Relaxed structures from a DFT study of an ordered alloy with Be on 1 of 8 In sites in InP (F-43m); neutral In7BeP8 cell of symmetry F-43m, in tension along [111]

They can include metastable forms, forms that only their symmetry keeps from distorting, and reference structures, such as a clean host or a free molecule. Many lattices were held, and may come from another functional.

The crystal with its guest (In7BeP8), relaxed in r2SCAN with its tensile strain held at 1% and its other strains free:
{"group": "R3m", "cell": {"a": 8.164, "c": 20.254}, "sites": [["Be", "3a", 0, 0, 0.9999], ["In", "3a", 0, 0, 0.4996], ["In", "9b", 0.0073, 0.5036, 0.4977], ["In", "9b", 0.1702, 0.3404, 0.3347], ["P", "3a", 0, 0, 0.3749], ["P", "3a", 0, 0, 0.8863], ["P", "9b", 0.0022, 0.5011, 0.8757], ["P", "9b", 0.1816, 0.3633, 0.705]]}

The crystal with its guest (In7BeP8), relaxed in r2SCAN with its tensile strain held at 2.5% and its other strains free:
{"group": "R3m", "cell": {"a": 8.134, "c": 20.555}, "sites": [["Be", "3a", 0, 0, 0], ["In", "3a", 0, 0, 0.4992], ["In", "9b", 0.0072, 0.5036, 0.4971], ["In", "9b", 0.17, 0.34, 0.334], ["P", "3a", 0, 0, 0.3757], ["P", "3a", 0, 0, 0.8865], ["P", "9b", 0.0023, 0.5012, 0.8763], ["P", "9b", 0.1816, 0.3633, 0.7055]]}

The crystal with its guest (In7BeP8), relaxed in r2SCAN with its tensile strain held at 5% and its other strains free:
{"group": "R3m", "cell": {"a": 8.086, "c": 21.057}, "sites": [["Be", "3a", 0, 0, 0.0006], ["In", "3a", 0, 0, 0.4989], ["In", "9b", 0.0074, 0.5037, 0.496], ["In", "9b", 0.1696, 0.3392, 0.3331], ["P", "3a", 0, 0, 0.3772], ["P", "3a", 0, 0, 0.8862], ["P", "9b", 0.003, 0.5015, 0.877], ["P", "9b", 0.1816, 0.3631, 0.7062]]}

The crystal with its guest (In7BeP8), relaxed in r2SCAN with its tensile strain held at 7.5% and its other strains free:
{"group": "R3m", "cell": {"a": 8.047, "c": 21.558}, "sites": [["Be", "3a", 0, 0, 0.0033], ["In", "3a", 0, 0, 0.4981], ["In", "9b", 0.0077, 0.5038, 0.4953], ["In", "9b", 0.1693, 0.3387, 0.3322], ["P", "3a", 0, 0, 0.3779], ["P", "3a", 0, 0, 0.8855], ["P", "9b", 0.0031, 0.5016, 0.8774], ["P", "9b", 0.1813, 0.3626, 0.7069]]}

The crystal with its guest (In7BeP8), relaxed in r2SCAN with its tensile strain held at 10% and its other strains free:
{"group": "R3m", "cell": {"a": 8.02, "c": 22.059}, "sites": [["Be", "3a", 0, 0, 0.9874], ["In", "3a", 0, 0, 0.5019], ["In", "9b", 0.0031, 0.5016, 0.0019], ["In", "9b", 0.1711, 0.3422, 0.8396], ["P", "3a", 0, 0, 0.1182], ["P", "3a", 0, 0, 0.6212], ["P", "9b", 0.027, 0.5135, 0.6261], ["P", "9b", 0.1689, 0.3378, 0.4561]]}

The crystal with its guest (In7BeP8), relaxed in r2SCAN with its tensile strain held at 8.75% and its other strains free:
{"group": "R3m", "cell": {"a": 8.03, "c": 21.809}, "sites": [["Be", "3a", 0, 0, 0.0078], ["In", "3a", 0, 0, 0.4981], ["In", "9b", 0.0083, 0.5041, 0.4944], ["In", "9b", 0.1687, 0.3375, 0.3318], ["P", "3a", 0, 0, 0.3784], ["P", "3a", 0, 0, 0.8837], ["P", "9b", 0.0039, 0.5019, 0.8774], ["P", "9b", 0.1807, 0.3615, 0.7071]]}

The crystal with its guest (In7BeP8), relaxed in r2SCAN with its tensile strain held at 12.5% and its other strains free:
{"group": "R3m", "cell": {"a": 7.996, "c": 22.561}, "sites": [["Be", "3a", 0, 0, 0.9785], ["In", "3a", 0, 0, 0.5012], ["In", "9b", 0.0003, 0.5002, 0.0024], ["In", "9b", 0.1711, 0.3423, 0.8414], ["P", "3a", 0, 0, 0.1227], ["P", "3a", 0, 0, 0.6203], ["P", "9b", 0.025, 0.5125, 0.6258], ["P", "9b", 0.1698, 0.3396, 0.4562]]}

The crystal with its guest (In7BeP8), relaxed in r2SCAN with its tensile strain held at 15% and its other strains free:
{"group": "R3m", "cell": {"a": 7.978, "c": 23.062}, "sites": [["Be", "3a", 0, 0, 0.0252], ["In", "3a", 0, 0, 0.4994], ["In", "9b", 0.0012, 0.5006, 0.9978], ["In", "9b", 0.008, 0.504, 0.4909], ["P", "3a", 0, 0, 0.3803], ["P", "3a", 0, 0, 0.8742], ["P", "9b", 0.0074, 0.5037, 0.877], ["P", "9b", 0.1787, 0.3575, 0.7079]]}

The crystal with its guest (In7BeP8), relaxed in r2SCAN with its tensile strain held at 17.5% and its other strains free:
{"group": "R3m", "cell": {"a": 7.967, "c": 23.563}, "sites": [["Be", "3a", 0, 0, 0.0271], ["In", "3a", 0, 0, 0.5002], ["In", "9b", 0.002, 0.501, 0.9987], ["In", "9b", 0.0066, 0.5033, 0.4901], ["P", "3a", 0, 0, 0.3807], ["P", "3a", 0, 0, 0.8713], ["P", "9b", 0.0084, 0.5042, 0.8766], ["P", "9b", 0.1785, 0.357, 0.7082]]}

The crystal with its guest (In7BeP8), relaxed in r2SCAN with its tensile strain held at 22.5% and its other strains free:
{"group": "R3m", "cell": {"a": 8.001, "c": 24.566}, "sites": [["Be", "3a", 0, 0, 0.9714], ["In", "3a", 0, 0, 0.5012], ["In", "9b", 0.1672, 0.3345, 0.3252], ["In", "9b", 0.1676, 0.3352, 0.8456], ["P", "3a", 0, 0, 0.1364], ["P", "3a", 0, 0, 0.617], ["P", "9b", 0.0264, 0.5132, 0.6247], ["P", "9b", 0.1711, 0.3422, 0.4624]]}

The crystal with its guest (In7BeP8), relaxed in r2SCAN with its tensile strain held at 21.25% and its other strains free:
{"group": "R3m", "cell": {"a": 7.979, "c": 24.315}, "sites": [["Be", "3a", 0, 0, 0.0288], ["In", "3a", 0, 0, 0.5008], ["In", "9b", 0.0024, 0.5012, 0.0039], ["In", "9b", 0.0037, 0.5019, 0.4883], ["P", "3a", 0, 0, 0.3819], ["P", "3a", 0, 0, 0.8661], ["P", "9b", 0.01, 0.505, 0.8736], ["P", "9b", 0.1791, 0.3581, 0.7084]]}

The crystal with its guest (In7BeP8), relaxed in r2SCAN with its tensile strain held at 20.62% and its other strains free:
{"group": "R3m", "cell": {"a": 7.972, "c": 24.189}, "sites": [["Be", "3a", 0, 0, 0.9711], ["In", "3a", 0, 0, 0.4986], ["In", "9b", 0.168, 0.336, 0.3314], ["In", "9b", 0.1688, 0.3377, 0.8446], ["P", "3a", 0, 0, 0.1329], ["P", "3a", 0, 0, 0.6187], ["P", "9b", 0.0242, 0.5121, 0.625], ["P", "9b", 0.1716, 0.3433, 0.4585]]}

The crystal with its guest (In7BeP8), relaxed in r2SCAN with its tensile strain held at 18.9% and its other strains free:
{"group": "R3m", "cell": {"a": 7.968, "c": 23.844}, "sites": [["Be", "3a", 0, 0, 0.028], ["In", "3a", 0, 0, 0.5004], ["In", "9b", 0.0023, 0.5011, 0.0002], ["In", "9b", 0.0055, 0.5028, 0.4895], ["P", "3a", 0, 0, 0.3811], ["P", "3a", 0, 0, 0.8693], ["P", "9b", 0.0088, 0.5044, 0.8759], ["P", "9b", 0.1786, 0.3573, 0.7082]]}

The crystal with its guest (In7BeP8), relaxed in r2SCAN with its tensile strain held at 20% and its other strains free:
{"group": "R3m", "cell": {"a": 7.971, "c": 24.065}, "sites": [["Be", "3a", 0, 0, 0.9715], ["In", "3a", 0, 0, 0.4993], ["In", "9b", 0.1679, 0.3358, 0.3319], ["In", "9b", 0.169, 0.338, 0.8444], ["P", "3a", 0, 0, 0.1322], ["P", "3a", 0, 0, 0.6186], ["P", "9b", 0.0242, 0.5121, 0.625], ["P", "9b", 0.1714, 0.3427, 0.4582]]}

The crystal with its guest (In7BeP8), relaxed in r2SCAN with its tensile strain held at 19.52% and its other strains free:
{"group": "R3m", "cell": {"a": 7.97, "c": 23.968}, "sites": [["Be", "3a", 0, 0, 0.0285], ["In", "3a", 0, 0, 0.5004], ["In", "9b", 0.0024, 0.5012, 0.0008], ["In", "9b", 0.0049, 0.5025, 0.4892], ["P", "3a", 0, 0, 0.3812], ["P", "3a", 0, 0, 0.8684], ["P", "9b", 0.0091, 0.5045, 0.8755], ["P", "9b", 0.1787, 0.3574, 0.7083]]}

The crystal with its guest (In7BeP8), relaxed in PBEsol with its tensile strain held at 1% and its other strains free:
{"group": "R3m", "cell": {"a": 8.119, "c": 20.142}, "sites": [["Be", "3a", 0, 0, 0.0002], ["In", "3a", 0, 0, 0.5003], ["In", "9b", 0.0076, 0.5038, 0.9985], ["In", "9b", 0.1706, 0.3411, 0.8358], ["P", "3a", 0, 0, 0.1131], ["P", "3a", 0, 0, 0.6252], ["P", "9b", 0.0317, 0.5159, 0.6286], ["P", "9b", 0.168, 0.3359, 0.4576]]}

The crystal with its guest (In7BeP8), relaxed in PBEsol with its tensile strain held at 2.5% and its other strains free:
{"group": "R3m", "cell": {"a": 8.086, "c": 20.441}, "sites": [["Be", "3a", 0, 0, 0.9995], ["In", "3a", 0, 0, 0.4993], ["In", "9b", 0.0077, 0.5038, 0.4969], ["In", "9b", 0.1703, 0.3406, 0.3342], ["P", "3a", 0, 0, 0.3757], ["P", "3a", 0, 0, 0.8869], ["P", "9b", 0.0028, 0.5014, 0.8764], ["P", "9b", 0.1826, 0.3651, 0.7053]]}

The crystal with its guest (In7BeP8), relaxed in PBEsol with its tensile strain held at 5% and its other strains free:
{"group": "R3m", "cell": {"a": 8.036, "c": 20.94}, "sites": [["Be", "3a", 0, 0, 0.9996], ["In", "3a", 0, 0, 0.4987], ["In", "9b", 0.0076, 0.5038, 0.4959], ["In", "9b", 0.17, 0.3401, 0.3332], ["P", "3a", 0, 0, 0.3771], ["P", "3a", 0, 0, 0.887], ["P", "9b", 0.0031, 0.5016, 0.8772], ["P", "9b", 0.1825, 0.3651, 0.7062]]}

The crystal with its guest (In7BeP8), relaxed in PBEsol with its tensile strain held at 7.5% and its other strains free:
{"group": "R3m", "cell": {"a": 7.993, "c": 21.439}, "sites": [["Be", "3a", 0, 0, 0.0007], ["In", "3a", 0, 0, 0.4982], ["In", "9b", 0.0075, 0.5038, 0.4952], ["In", "9b", 0.1697, 0.3394, 0.3325], ["P", "3a", 0, 0, 0.3781], ["P", "3a", 0, 0, 0.8865], ["P", "9b", 0.0035, 0.5017, 0.8778], ["P", "9b", 0.1825, 0.3649, 0.7067]]}

The crystal with its guest (In7BeP8), relaxed in PBEsol with its tensile strain held at 10% and its other strains free:
{"group": "R3m", "cell": {"a": 7.961, "c": 21.937}, "sites": [["Be", "3a", 0, 0, 0.0053], ["In", "3a", 0, 0, 0.4981], ["In", "9b", 0.0082, 0.5041, 0.4941], ["In", "9b", 0.169, 0.3379, 0.3317], ["P", "3a", 0, 0, 0.379], ["P", "3a", 0, 0, 0.8847], ["P", "9b", 0.0045, 0.5022, 0.878], ["P", "9b", 0.1817, 0.3633, 0.7072]]}

The crystal with its guest (In7BeP8), relaxed in PBEsol with its tensile strain held at 12.5% and its other strains free:
{"group": "R3m", "cell": {"a": 7.94, "c": 22.436}, "sites": [["Be", "3a", 0, 0, 0.0166], ["In", "3a", 0, 0, 0.4987], ["In", "9b", 0.0096, 0.5048, 0.4922], ["In", "9b", 0.1673, 0.3346, 0.3309], ["P", "3a", 0, 0, 0.38], ["P", "3a", 0, 0, 0.8799], ["P", "9b", 0.0068, 0.5034, 0.8776], ["P", "9b", 0.1798, 0.3596, 0.7076]]}

The crystal with its guest (In7BeP8), relaxed in PBEsol with its tensile strain held at 11.25% and its other strains free:
{"group": "R3m", "cell": {"a": 7.95, "c": 22.186}, "sites": [["Be", "3a", 0, 0, 0.0103], ["In", "3a", 0, 0, 0.4983], ["In", "9b", 0.0087, 0.5043, 0.4933], ["In", "9b", 0.1682, 0.3365, 0.3313], ["P", "3a", 0, 0, 0.3795], ["P", "3a", 0, 0, 0.8827], ["P", "9b", 0.0055, 0.5028, 0.8778], ["P", "9b", 0.1809, 0.3618, 0.7074]]}

The crystal with its guest (In7BeP8), relaxed in PBEsol with its tensile strain held at 15% and its other strains free:
{"group": "R3m", "cell": {"a": 7.923, "c": 22.934}, "sites": [["Be", "3a", 0, 0, 0.0233], ["In", "3a", 0, 0, 0.4993], ["In", "9b", 0.0009, 0.5004, 0.9974], ["In", "9b", 0.009, 0.5045, 0.4908], ["P", "3a", 0, 0, 0.3807], ["P", "3a", 0, 0, 0.8762], ["P", "9b", 0.0083, 0.5041, 0.8773], ["P", "9b", 0.1788, 0.3576, 0.708]]}

The crystal with its guest (In7BeP8), relaxed in PBEsol with its tensile strain held at 13.75% and its other strains free:
{"group": "R3m", "cell": {"a": 7.933, "c": 22.685}, "sites": [["Be", "3a", 0, 0, 0.9794], ["In", "3a", 0, 0, 0.5009], ["In", "9b", 0.1667, 0.3334, 0.3358], ["In", "9b", 0.1713, 0.3426, 0.842], ["P", "3a", 0, 0, 0.1224], ["P", "3a", 0, 0, 0.6195], ["P", "9b", 0.0252, 0.5126, 0.6256], ["P", "9b", 0.1705, 0.341, 0.4559]]}

The crystal with its guest (In7BeP8), relaxed in PBEsol with its tensile strain held at 11.87% and its other strains free:
{"group": "R3m", "cell": {"a": 7.945, "c": 22.31}, "sites": [["Be", "3a", 0, 0, 0.9867], ["In", "3a", 0, 0, 0.5015], ["In", "9b", 0.0023, 0.5011, 0.0022], ["In", "9b", 0.1712, 0.3424, 0.8406], ["P", "3a", 0, 0, 0.1186], ["P", "3a", 0, 0, 0.6202], ["P", "9b", 0.0274, 0.5137, 0.6258], ["P", "9b", 0.1697, 0.3395, 0.4556]]}

The crystal with its guest (In7BeP8), relaxed in PBEsol with its tensile strain held at 17.5% and its other strains free:
{"group": "R3m", "cell": {"a": 7.909, "c": 23.433}, "sites": [["Be", "3a", 0, 0, 0.0257], ["In", "3a", 0, 0, 0.4999], ["In", "9b", 0.002, 0.501, 0.998], ["In", "9b", 0.0074, 0.5037, 0.4899], ["P", "3a", 0, 0, 0.3813], ["P", "3a", 0, 0, 0.8731], ["P", "9b", 0.0093, 0.5046, 0.8772], ["P", "9b", 0.1787, 0.3573, 0.7083]]}

The crystal with its guest (In7BeP8), relaxed in PBEsol with its tensile strain held at 22.5% and its other strains free:
{"group": "R3m", "cell": {"a": 7.931, "c": 24.43}, "sites": [["Be", "3a", 0, 0, 0.0288], ["In", "3a", 0, 0, 0.5008], ["In", "9b", 0.0029, 0.5014, 0.0053], ["In", "9b", 0.0034, 0.5017, 0.4871], ["P", "3a", 0, 0, 0.3833], ["P", "3a", 0, 0, 0.8653], ["P", "9b", 0.0119, 0.5059, 0.8729], ["P", "9b", 0.1794, 0.3588, 0.7087]]}

The crystal with its guest (In7BeP8), relaxed in PBEsol with its tensile strain held at 21.25% and its other strains free:
{"group": "R3m", "cell": {"a": 7.914, "c": 24.181}, "sites": [["Be", "3a", 0, 0, 0.9717], ["In", "3a", 0, 0, 0.4983], ["In", "9b", 0.1683, 0.3367, 0.3316], ["In", "9b", 0.1688, 0.3377, 0.8453], ["P", "3a", 0, 0, 0.1327], ["P", "3a", 0, 0, 0.6178], ["P", "9b", 0.0244, 0.5122, 0.6249], ["P", "9b", 0.1725, 0.3451, 0.458]]}

The crystal with its guest (In7BeP8), relaxed in PBEsol with its tensile strain held at 19.22% and its other strains free:
{"group": "R3m", "cell": {"a": 7.909, "c": 23.776}, "sites": [["Be", "3a", 0, 0, 0.0274], ["In", "3a", 0, 0, 0.5008], ["In", "9b", 0.0028, 0.5014, 0.9993], ["In", "9b", 0.0061, 0.5031, 0.4891], ["P", "3a", 0, 0, 0.3817], ["P", "3a", 0, 0, 0.8704], ["P", "9b", 0.0104, 0.5052, 0.8765], ["P", "9b", 0.1786, 0.3572, 0.7083]]}

The crystal with its guest (In7BeP8), relaxed in PBEsol with its tensile strain held at 20% and its other strains free:
{"group": "R3m", "cell": {"a": 7.908, "c": 23.931}, "sites": [["Be", "3a", 0, 0, 0.028], ["In", "3a", 0, 0, 0.5008], ["In", "9b", 0.003, 0.5015, 0], ["In", "9b", 0.0056, 0.5028, 0.4887], ["P", "3a", 0, 0, 0.3819], ["P", "3a", 0, 0, 0.8695], ["P", "9b", 0.0107, 0.5054, 0.8761], ["P", "9b", 0.1786, 0.3572, 0.7085]]}

The crystal with its guest (In7BeP8), relaxed in RPBE with its tensile strain held at 1% and its other strains free:
{"group": "R3m", "cell": {"a": 8.308, "c": 20.603}, "sites": [["Be", "3a", 0, 0, 0], ["In", "3a", 0, 0, 0.4997], ["In", "9b", 0.0071, 0.5035, 0.4978], ["In", "9b", 0.1702, 0.3403, 0.3347], ["P", "3a", 0, 0, 0.3749], ["P", "3a", 0, 0, 0.8867], ["P", "9b", 0.0019, 0.501, 0.8756], ["P", "9b", 0.1822, 0.3644, 0.7048]]}

The crystal with its guest (In7BeP8), relaxed in RPBE with its tensile strain held at 2.5% and its other strains free:
{"group": "R3m", "cell": {"a": 8.28, "c": 20.909}, "sites": [["Be", "3a", 0, 0, 0], ["In", "3a", 0, 0, 0.4993], ["In", "9b", 0.007, 0.5035, 0.4972], ["In", "9b", 0.17, 0.34, 0.3341], ["P", "3a", 0, 0, 0.3757], ["P", "3a", 0, 0, 0.8868], ["P", "9b", 0.0021, 0.501, 0.8762], ["P", "9b", 0.1822, 0.3644, 0.7053]]}

The crystal with its guest (In7BeP8), relaxed in RPBE with its tensile strain held at 5% and its other strains free:
{"group": "R3m", "cell": {"a": 8.233, "c": 21.419}, "sites": [["Be", "3a", 0, 0, 0.9989], ["In", "3a", 0, 0, 0.5013], ["In", "9b", 0.0061, 0.503, 0.0001], ["In", "9b", 0.1702, 0.3404, 0.837], ["P", "3a", 0, 0, 0.1135], ["P", "3a", 0, 0, 0.6232], ["P", "9b", 0.0309, 0.5155, 0.6274], ["P", "9b", 0.1679, 0.3357, 0.4565]]}

The crystal with its guest (In7BeP8), relaxed in RPBE with its tensile strain held at 7.5% and its other strains free:
{"group": "R3m", "cell": {"a": 8.199, "c": 21.929}, "sites": [["Be", "3a", 0, 0, 0.0051], ["In", "3a", 0, 0, 0.4985], ["In", "9b", 0.0076, 0.5038, 0.4953], ["In", "9b", 0.1691, 0.3382, 0.3325], ["P", "3a", 0, 0, 0.3778], ["P", "3a", 0, 0, 0.8849], ["P", "9b", 0.0032, 0.5016, 0.8771], ["P", "9b", 0.1819, 0.3637, 0.7064]]}

The crystal with its guest (In7BeP8), relaxed in RPBE with its tensile strain held at 10% and its other strains free:
{"group": "R3m", "cell": {"a": 8.175, "c": 22.439}, "sites": [["Be", "3a", 0, 0, 0.9821], ["In", "3a", 0, 0, 0.5009], ["In", "9b", 0.0015, 0.5007, 0.0017], ["In", "9b", 0.1711, 0.3423, 0.8403], ["P", "3a", 0, 0, 0.1209], ["P", "3a", 0, 0, 0.6211], ["P", "9b", 0.0279, 0.5139, 0.6265], ["P", "9b", 0.1694, 0.3387, 0.4565]]}

The crystal with its guest (In7BeP8), relaxed in RPBE with its tensile strain held at 8.75% and its other strains free:
{"group": "R3m", "cell": {"a": 8.185, "c": 22.184}, "sites": [["Be", "3a", 0, 0, 0.0119], ["In", "3a", 0, 0, 0.4988], ["In", "9b", 0.0084, 0.5042, 0.4941], ["In", "9b", 0.1682, 0.3364, 0.332], ["P", "3a", 0, 0, 0.3785], ["P", "3a", 0, 0, 0.8819], ["P", "9b", 0.0044, 0.5022, 0.877], ["P", "9b", 0.1812, 0.3624, 0.7066]]}

The crystal with its guest (In7BeP8), relaxed in RPBE with its tensile strain held at 8.12% and its other strains free:
{"group": "R3m", "cell": {"a": 8.191, "c": 22.056}, "sites": [["Be", "3a", 0, 0, 0.008], ["In", "3a", 0, 0, 0.4986], ["In", "9b", 0.0079, 0.504, 0.4947], ["In", "9b", 0.1687, 0.3374, 0.3322], ["P", "3a", 0, 0, 0.3782], ["P", "3a", 0, 0, 0.8836], ["P", "9b", 0.0037, 0.5019, 0.8771], ["P", "9b", 0.1816, 0.3632, 0.7065]]}

The crystal with its guest (In7BeP8), relaxed in RPBE with its tensile strain held at 12.5% and its other strains free:
{"group": "R3m", "cell": {"a": 8.156, "c": 22.949}, "sites": [["Be", "3a", 0, 0, 0.9764], ["In", "3a", 0, 0, 0.5002], ["In", "9b", 0.1669, 0.3338, 0.3351], ["In", "9b", 0.1708, 0.3417, 0.8417], ["P", "3a", 0, 0, 0.1248], ["P", "3a", 0, 0, 0.6202], ["P", "9b", 0.0269, 0.5135, 0.6262], ["P", "9b", 0.1701, 0.3401, 0.4566]]}

The crystal with its guest (In7BeP8), relaxed in RPBE with its tensile strain held at 11.25% and its other strains free:
{"group": "R3m", "cell": {"a": 8.165, "c": 22.694}, "sites": [["Be", "3a", 0, 0, 0.9785], ["In", "3a", 0, 0, 0.5005], ["In", "9b", 0.0003, 0.5001, 0.0018], ["In", "9b", 0.171, 0.3421, 0.8411], ["P", "3a", 0, 0, 0.1232], ["P", "3a", 0, 0, 0.6205], ["P", "9b", 0.0272, 0.5136, 0.6264], ["P", "9b", 0.1698, 0.3396, 0.4565]]}

The crystal with its guest (In7BeP8), relaxed in RPBE with its tensile strain held at 15% and its other strains free:
{"group": "R3m", "cell": {"a": 8.139, "c": 23.459}, "sites": [["Be", "3a", 0, 0, 0.0261], ["In", "3a", 0, 0, 0.5004], ["In", "9b", 0.0016, 0.5008, 0.9987], ["In", "9b", 0.0073, 0.5037, 0.4908], ["P", "3a", 0, 0, 0.3803], ["P", "3a", 0, 0, 0.8724], ["P", "9b", 0.0077, 0.5039, 0.8766], ["P", "9b", 0.1799, 0.3598, 0.7075]]}

The crystal with its guest (In7BeP8), relaxed in RPBE with its tensile strain held at 20% and its other strains free:
{"group": "R3m", "cell": {"a": 8.146, "c": 24.479}, "sites": [["Be", "3a", 0, 0, 0.9713], ["In", "3a", 0, 0, 0.4983], ["In", "9b", 0.1678, 0.3355, 0.3286], ["In", "9b", 0.1684, 0.3368, 0.8449], ["P", "3a", 0, 0, 0.1345], ["P", "3a", 0, 0, 0.6188], ["P", "9b", 0.0274, 0.5137, 0.6254], ["P", "9b", 0.1716, 0.3433, 0.4601]]}

The crystal with its guest (In7BeP8), relaxed in RPBE with its tensile strain held at 18.75% and its other strains free:
{"group": "R3m", "cell": {"a": 8.139, "c": 24.224}, "sites": [["Be", "3a", 0, 0, 0.9718], ["In", "3a", 0, 0, 0.498], ["In", "9b", 0.1679, 0.3358, 0.3314], ["In", "9b", 0.1689, 0.3378, 0.8441], ["P", "3a", 0, 0, 0.1327], ["P", "3a", 0, 0, 0.6193], ["P", "9b", 0.0268, 0.5134, 0.6256], ["P", "9b", 0.1714, 0.3429, 0.4583]]}

The crystal with its guest (In7BeP8), relaxed in RPBE with its tensile strain held at 17.5% and its other strains free:
{"group": "R3m", "cell": {"a": 8.136, "c": 23.969}, "sites": [["Be", "3a", 0, 0, 0.0279], ["In", "3a", 0, 0, 0.5014], ["In", "9b", 0.0023, 0.5011, 0.0006], ["In", "9b", 0.0056, 0.5028, 0.4897], ["P", "3a", 0, 0, 0.3807], ["P", "3a", 0, 0, 0.8691], ["P", "9b", 0.0089, 0.5044, 0.8756], ["P", "9b", 0.1799, 0.3598, 0.7077]]}
